DFT results

[r2SCAN+rVV10] amorphous HfO2 surface with an OH density of 6.7 nm⁻², reaction C2H5S* + H2O → EtSH + OH* at a full inhibitor layer of ethanethiol (bound by EtSH + OH* → C2H5S* + H2O; 3.3 per nm²), 1.19 nm² periodic slab model (remark: this method missed its lab check on layers' densities and losses; one patch of a glass that a learned potential made; the reference surface relaxed to a lower form): ΔEr for forming the adsorbed products from the non-interacting reactants = -0.65 eV, energy of the separated products relative to the separated reactants = 0.05 eV, desorption energy of the gaseous by-product = 0.70 eV
[optB88-vdW//r2SCAN+rVV10] Ge(100)-(2×1), with one H on each dimer atom, reaction Mo(CO)6 → Mo(CO)5* + CO, 1.28 nm² cell (remark: not checked against measurements): ΔEr for forming the adsorbed products from the non-interacting reactants = 0.33 eV, energy of the separated products relative to the separated reactants = 0.41 eV, desorption energy of the gaseous by-product = 0.08 eV
[optB88-vdW//r2SCAN+rVV10] wurtzite CoO(0001) with 5.7 bridging OH per nm² (a model of cobalt's native oxide), reaction O-H* + Ru(PhEt)(Et-chd) → O-Ru(PhEt)(Et-chd·H)* (Ru(PhEt)(Et-chd) = (1-ethyl-1,4-cyclohexadiene)(ethylbenzene)ruthenium), 1.40 nm² cell (remark: not checked against measurements; this method nearly closes the oxide's gap): ΔEr for forming the adsorbed products from the non-interacting reactants = -0.74 eV
[optB88-vdW//r2SCAN+rVV10] pristine (100) surface of TiN, reaction Ru(EtCp)(NC4H4) → C11H12NRu* + H* (by C-H scission, on the surface's metal atoms; Ru(EtCp)(NC4H4) = (ethylcyclopentadienyl)(pyrrolyl)ruthenium) at a full inhibitor layer of acetic acid (bound by AcOH → C2H3O2* + ½ H2; 5.6 per nm²), less one molecule per cell,, 1.78 nm² periodic slab model (remark: not checked against measurements; other bonds change too): ΔEr for forming the adsorbed products from the non-interacting reactants = 0.24 eV
[rev-vdW-DF2//r2SCAN+rVV10] amorphous MoO3 with 4.1 OH per nm² (a model of molybdenum's native oxide), reaction C4H12NSi* + H2 → C4H13NSi + H* at a full inhibitor layer of bis(dimethylamino)dimethylsilane (bound by SiMe2(NMe2)2 + H* → SiC4H12N* + C2H7N; 2.0 per nm²), 1.46 nm² cell (remark: r2SCAN+rVV10 missed its lab check on layers' densities and losses; one patch of a glass that a learned potential made): energy of the separated products relative to the separated reactants = 1.71 eV
[RPBE//r2SCAN+rVV10] clean Co(0001) surface, reaction Mo(PhEt)2 → Mo(PhEt)* + PhEt* (Mo(PhEt)2 = bis(ethylbenzene)molybdenum), 1.47 nm² periodic slab model (remark: not checked against measurements; a structure isn't fully relaxed): ΔEr for forming the adsorbed products from the non-interacting reactants = 0.09 eV
[ωB97M-V//r2SCAN+rVV10] H-terminated Si0.5Ge0.5(100)-(2×1) (one H per dimer atom), reaction Si3H8 → SiH(SiH3)2* + H* (opening one of the surface's Si-Ge bonds), 1.22 nm² periodic slab model (remark: not checked against measurements; one random arrangement of the alloy): ΔEr for forming the adsorbed products from the non-interacting reactants = -0.57 eV
[HSE06-D3(BJ)//r2SCAN+rVV10] Si(100)-(2×1), with one OH and one H on each dimer, and every OH on the same side of the row, reaction Si-H* + RuO4 → Si-(RuO4·H)*, 1.18 nm² cell (remark: not checked against measurements; a structure isn't fully relaxed; its electronic state is in doubt; other bonds change too): ΔEr for forming the adsorbed products from the non-interacting reactants = -4.27 eV